Within r2SCAN, Fe<sub>2</sub>VAl in No. 123 is found to have a formation energy of -0.24 eV/atom.